First-principles data

Compound; Space group; Functional; Remark; Result
Na2HfCl4Br2; I4/m; HSE06 hybrid DFT; doubtful: it includes the strain energy of another functional's geometry; ΔEf -1.86 eV atom⁻¹
La7In; Fm-3m; DFT-LDA; -; DOS near EF (about ±0.2 eV) 1.279 states/eV per atom